{"formula": "KAlSe2", "sg": "C2/c", "xc": "r2SCANh", "calculated lowest direct bandgap [eV]": 3.74, "mass per unit volume [g/cm³]": 3.29, "decomposition energy (negative if stable) [meV atom⁻¹]": -120}
{"formula": "TlCuMn3S4", "sg": "Cmme", "xc": "r²SCAN", "calculated lowest direct bandgap [eV]": 1.50}